Computed values

Crystal & Space group & Case & Theory & Remark & Result \\
\hline
isolated W adatom on Cu(111) whose top layer contains Pb at a fraction of 1/4 & - & - & transition-state theory on RPBE with r²SCAN+rVV10's prefactor & not checked against measurements; the adatom is metastable, as it's lower once it enters or rearranges the surface; functionals disagree on its spin; the added element's arrangement is assumed; the prefactor is assumed, and may be tenfold off & rate per path of exchange with a surface atom (25 °C) 0.0025 s⁻¹; rate per path of exchange with a surface atom (100 °C) 2.6 s⁻¹; rate per path of exchange with a surface atom (250 °C) 7200 s⁻¹; rate per path of exchange with a surface atom (400 °C) 580000 s⁻¹ \\
O_i near the a-HfO$_{2}$/a-Al$_{2}$O$_{3}$ interface & - & on the a-Al$_{2}$O$_{3}$ side, 1.5 Å from interface 1, bonds: 2 O at charge +2, 2 Al and 1 Hf at charge -2 & HSE06 & one site in one model; not converged with the cell's size; this method missed its lab check & effective correlation energy U (charge 0) 2.70 eV; effective correlation energy U (charge -1) -1.50 eV \\
aqueous cleavage of the Si-O bond of Si(OSiH3)2(O⁻)-OSiH3 (a cluster model of SiO2 in an alkali) by HF2⁻ & - & 3 additional explicit H₂O, etchant at 1 mol L⁻¹, associative reaction path & ωB97M-V/C-PCM//B3LYP-D4 & this method missed its lab check; continuum solvation is poor at so high a charge & Gibbs energy of the reactant complex relative to the separated reactants (25 °C) -1.2 kJ/mol; Gibbs energy of the first transition state relative to the separated reactants (Si-F forms, 25 °C) 9.8 kJ/mol; Gibbs energy of the intermediate relative to the separated reactants (adduct, 25 °C) -12.8 kJ/mol; Gibbs energy of the second transition state relative to the separated reactants (Si-O breaks, 25 °C) 37.3 kJ/mol; Gibbs energy of the product complex relative to the separated reactants (25 °C) 5.9 kJ/mol \\
NH2 adsorbed on Ge(110), with one H on each top Ge atom & - & coverage 0.74 per nm², reacted: NH3 (with H from the surface, unbound) & r²SCAN+rVV10 & not checked against measurements; other products may be lower & reactive adsorption energy from the gas (negative if exothermic) -1.82 eV \\
LiF(100) & - & ligand transfer F* + BBr3 → Br* + BFBr2, which hands Br to a top Li atom (originally bonded to 5 F), 1.18 nm² cell & RPBE//r²SCAN+rVV10 & r2SCAN+rVV10 missed its lab check on barriers; a lower path may exist; a more strongly bound state lies off this path; the saddle may be that of another motion & overall barrier (largest rise from any state to a later one, desorption included) 0.52 eV \\
α-cristobalite SiO2(101) with 4.9 single silanols per nm² & - & reaction O-AlMeCl* + H → O-AlCl(CH2)* + H2 (hydrogen abstraction by a radical; following O-H* + AlMe2Cl → O-AlMeCl* + CH4; the grafted Al is bonded to one O and one OH of the surface), 1.63 nm² cell & RPBE//r²SCAN+rVV10 & not checked against measurements; no other adsorption site was searched & adsorption energy before reaction (negative if bound) 0.04 eV \\
gas-phase proton-transfer reaction SiBr$_{2}$Cl$_{2}$ + HCl → SiBrCl$_{3}$ + HBr & - & - & PW6B95-D3(BJ)//ωB97X-D3(BJ) & - & reaction enthalpy at 298 K -5.9 kJ/mol \\
diffusive transport of chlorine in the bulk of tungsten & - & - & PBEsol & the same calculation in r2SCAN missed its lab check & energy of the substitutional Cl above the most stable state of Cl there 0.00 eV; energy of the pair of substitutional Cl and a vacancy on W sites above the most stable state of Cl there 1.98 eV; energy of the Cl interstitial or interstitialcy above the most stable state of Cl there 3.94 eV \\
the reaction Hf(NH3)Br3* → Hf(HBr)(NH2)Br2* on Hf/N-terminated HfN(100) & - & - & harmonic transition-state theory on RPBE//rev-vdW-DF2 & - & log10 of the forward rate constant in s⁻¹ (200 °C) -2.9; log10 of the forward rate constant in s⁻¹ (300 °C) -0.2; log10 of the forward rate constant in s⁻¹ (400 °C) 1.8 \\
AlN & - & Ge–Zr complex ($\mathrm{Ge_{Al}}$–$\mathrm{Zr_{Al}}$), charge +1, spin 1/2, about Cs symmetry, nucleus: Zr with 5 N at 2.04 to 2.71 Å, part of the defect and with the most spin & r²SCAN on HSE06 geometries & hardly checked against measurements for such a metal; this charge is never the stable one; much of the isotropic part may be the PAW potential's error; the isotropic part is numerically unsure by about 3 MHz; the orbital term is left out, and may be large; the isotropic part lacks core polarization; in a test radical the isotropic part was over 25% off the all-electron value & isotropic ⁹¹Zr hyperfine coupling a 57.7 MHz \\
hydroxylated wurtzite ZnO(10-10) slab with surface densities of 3.0 terminal OH, 3.0 bridging OH and 3.0 H$_{2}$O per nm² & - & N atom (in C4H13N2Si; bonded to 2 C and Si) of the adsorbed product of the step O-H* + SiH(NMe2)3 → O-SiH(NMe2)2* + HNMe2, at a coverage of 0.75/nm² & HSE06 ΔSCF on r²SCAN+rVV10 geometries & its lab check passed, but had no case like this; the product may have lower forms & core-level N 1s binding energy (from the vacuum level of the adsorbate-free surface, calibrated to one measured line) 403.34 eV \\
polar Pca2₁ Hf$_{0.25}$Zr$_{0.75}$O$_{2}$ containing Sc on 12.5% of cation sites together with compensating O-site vacancies on 3.12% of O sites & - & stress-free, one Zr$_{21}$Hf$_{7}$Sc$_{4}$O$_{62}$ SQS, homogeneous ferroelectric reversal, oxygen shifting across the cation planes via the Pbcm phase & PBEsol & the same calculation in r2SCAN+rVV10 missed its lab check; real films switch at far lower fields & intrinsic coercive field from the path's steepest slope (forward) 17.7 MV/cm; intrinsic coercive field from the path's steepest slope (backward) 19.0 MV/cm \\
pristine cobalt (0001) substrate & - & F atom (bonded to W, and to Co of the surface; F-W 1.99 Å, F-surface Co 2.09 Å; one of 2 alike) of intact adsorbed WF6, at a coverage of 1.19/nm² & r²SCAN on r²SCAN+rVV10 geometries & partly dissociated, with a bond stretched by over 18% & Bader charge of F (ground state) -0.67 e; Bader charge of F (with the core hole, counting its charge) -0.03 e; adsorbate's gain of Bader electrons with the core hole (which overstates the charge transfer) 0.67 \\
a CuInP2S6-type monolayer of AgBiP2Se6 & - & in a form with no polar shift, on its own relaxed lattice & PBEsol & not checked against measurements & energy relative to the polar form 38.17 meV per 10-atom cell \\
the reaction CH3OH* → CH3* + OH* on Mo(321) precovered with 3.6 N(CH3)2 per nm² & - & 1.11 nm² cell & RPBE//rev-vdW-DF2 & - & reverse activation barrier from the separately adsorbed products 2.78 eV; energy of the transition state relative to the gas-phase reactant 1.55 eV; energy of the transition state less that on the clean surface, both relative to the gas 1.26 eV \\
α-Al2O3 & R-3c & Ca on Al's site next to a vacancy of Al, charge -2, atom: Ca with 7 O at 2.12 to 2.89 Å, part of the defect & r²SCAN & - & Bader charge of Ca (ground state) 1.54 e \\
gas-phase ligand exchange RhCl3 + Si(CH3)3(N(CH3)2) → Rh(N(CH3)2)Cl2 + SiCl(CH3)3 & - & - & r²SCAN-D4//ωB97X-D3(BJ) & not checked against measurements; a ground state's spin is unsure & reaction enthalpy at 298 K -122.5 kJ/mol \\
amorphous In-Ga-Zn oxide (In:Ga:Zn = 2:1:3) & - & O atom (bonded to 2 Ga and 1 Zn; 3.64 Å from the defect) at interstitial H (charge -1; as H on metal; nearest metals Zn at 1.6 Å, In at 1.9 Å, Zn at 2.4 Å, Zn at 2.5 Å and Ga at 2.9 Å) & LAK on r²SCAN geometries & such values missed their lab check; a learned potential made the glass; usually not the lowest form at this charge & quadrupole coupling C_Q of ¹⁷O 4.94 MHz \\
neutral hydrolysis in water of the Ge–O bond in the Ge silicate cluster model GeF$_{3}$–OSi(OH)$_{3}$ & - & associative route in pure H₂O, 3 explicit waters in addition to the reactants & ωB97M-V/SMD//B3LYP-D4 & this method missed its lab check & electronic energy of the reactant complex relative to the separated reactants -49.2 kJ/mol; electronic energy of the first transition state relative to the separated reactants (Ge-O forms) -45.3 kJ/mol; electronic energy of the first intermediate relative to the separated reactants (adduct) -98.0 kJ/mol; electronic energy of the second transition state relative to the separated reactants (Ge-O forms) -81.2 kJ/mol; electronic energy of the second intermediate relative to the separated reactants (adduct) -127.1 kJ/mol; electronic energy of the third transition state relative to the separated reactants (2 H transfers) -85.0 kJ/mol \\
amorphous Ga-Zn-O with Ga:Zn = 1:5 & - & O atom (bonded to 5 Zn; 2.87 Å from the defect) at an O vacancy (charge 0; the missing O was bonded to 4 Zn; nearest metals Zn at 1.5 Å, Zn at 1.7 Å, Zn at 2.4 Å, Zn at 2.9 Å and Zn at 3.0 Å) & HSE06 on r²SCAN geometries & such values missed their lab check; a learned potential made the glass; includes a lasting rearrangement of the glass & quadrupole coupling C_Q of ¹⁷O -3.23 MHz \\
dissociation of adsorbed CCHCHCC into adsorbed CHCC and CHC on the Si-terminated Mo$_{5}$Si$_{3}$(110) surface & - & - & rev-vdW-DF2 & not checked against measurements & reaction energy (each species adsorbed separately) 0.65 eV \\
amorphous In-Ga-O with In:Ga = 1:2 & - & O atom (bonded to 2 In and 1 Ga; 3.18 Å from the defect) at an O vacancy holding one H (charge +1; as H on metal; the missing O was bonded to 1 In and 2 Ga; nearest metals Ga at 1.7 Å, In at 2.2 Å, Ga at 2.4 Å, In at 3.2 Å and Ga at 3.6 Å) & r²SCAN & such values missed their lab check; a learned potential made the glass & quadrupole coupling C_Q of ¹⁷O 5.27 MHz; field-gradient asymmetry η 0.28 \\
GaAs & - & As–Zn complex ($\mathrm{As_{Ga}}$–$\mathrm{Zn_{Ga}}$), q = +1 & r²SCAN & - & Bader charge of As (one atom 4.3 Å from the defect's centre) -0.43 e; Bader charge of Ga (mean over 5 atoms 5.3 Å from the defect's centre) 0.66 e; Bader charge of Ga (one atom 6.0 Å from the defect's centre) 0.67 e \\
Pd/Ti(0001) (single adatom, B step, triangular microfacet) & - & - & transition-state theory on PBEsol & the same calculation in r2SCAN+rVV10 missed its lab check on barriers; only a scale, as the barrier is under 3 kT & rate per path of hopping on the terrace (400 °C) 1.1e+11 s⁻¹ \\
h-BN & P63/mmc & B on N's site next to N on B's site, at the measured lattice, charge -1, spin 1/2, about C1 symmetry, nucleus: N with 2 B at 1.38 to 1.45 Å and 1 N at 1.42 Å, part of the defect, 2.61 Å from the atom with the most spin & HSE06 & this charge is never the stable one & principal ¹⁴N hyperfine value (smallest in size) -1.66 MHz; principal ¹⁴N hyperfine value (middle in size) -2.48 MHz; principal ¹⁴N hyperfine value (largest in size) 4.57 MHz; core-polarization part of the isotropic ¹⁴N hyperfine coupling -2.05 MHz \\
beta-Ga2O3 & C2/m & Mg on Ga's site next to Si on Ga's site, charge 0, at a 6-fold site of Ga and a 4-fold site of Ga, C1 symmetry, local vibrational mode: the 2nd highest of 4, mainly a stretch of O-Si & HSE06 at r²SCAN's lattice & its lab check passed, but had no case like this & harmonic wavenumber 892 cm-1 \\
amorphous In-Ga-Zn oxide (In:Ga:Zn = 10:1:1) & - & 13 O atoms (those within 4 Å of the defect) at interstitial H (charge -1; as H on metal; nearest metals In at 1.8 Å, Zn at 2.7 Å, In at 2.9 Å, In at 3.3 Å and Ga at 3.3 Å) & r²SCAN & not checked against measurements; a learned potential made the glass; the structure isn't a minimum in HSE06; usually not the lowest form at this charge; without the cell's charged background, about 0.2 eV higher per unit of positive charge & mean initial-state O 1s binding-energy shift (relative to the same atoms without the defect) -0.17 eV \\
MgZnSe$_{2}$ & No. 115 & substitutional Ca on the Zn site ($\mathrm{Ca_{Zn}}$), chemically ordered alloy & DD-RSH-CAM & a charge may not be stable; a further charge may be stable & highest stable charge 2 e; lowest stable charge 0.00 e \\
PtAl2 & Fm-3m & V on Al's site & r²SCAN & not checked against measurements & solution energy (against bulk V and bulk Al) 1.33 eV \\
rutile SnO2 & P42/mnm & In on Sn's site next to In on Sn's site, charge 0, spin 1, about Cs symmetry, nucleus: Sn with 6 O at 2.01 to 2.13 Å, 2.13 Å from the atom with the most spin & HSE06 & the isotropic part lacks core polarization & isotropic ¹¹⁹Sn hyperfine coupling a 74.9 MHz; axial ¹¹⁹Sn hyperfine coupling b (A∥ = a + 2b) 3.22 MHz \\
amorphous In-Ga-O with In:Ga = 2:1 & - & O atom (of a hydroxyl; neighbours In at 2.17 Å (which has 6 O), In at 2.29 Å (5 O), In at 2.38 Å (6 O); H at 0.985 Å; 0.98 Å from the defect) at interstitial H (charge -1; as a hydroxyl; nearest metals In at 2.4 Å, Ga at 2.4 Å, In at 2.6 Å, In at 2.6 Å and In at 3.1 Å) & LAK on r²SCAN geometries & such values missed their lab check; a learned potential made the glass; metals trap two of the electrons, and in HSE06 such forms are almost never as stable as charge +1; includes a lasting rearrangement of the glass & quadrupole coupling C_Q of ¹⁷O -4.78 MHz; field-gradient asymmetry η 0.53 \\
4H-SiC & - & Mg–Ti complex ($\mathrm{Mg_{Si}}$–$\mathrm{Ti_{Si}}$), 4H polytype, charge -1, spin 1/2, on the quasi-cubic site of Si and the quasi-cubic site of Si, about C1 symmetry, nucleus: C with 4 Si at 1.88 to 1.90 Å, 2.88 Å from the atom with the most spin & DD-PBE0 on HSE06 geometries & - & isotropic ¹³C hyperfine coupling a 11.6 MHz; axial ¹³C hyperfine coupling b (A∥ = a + 2b) 6.21 MHz; net spin on the atom (in its Voronoi cell) 0.055 electrons \\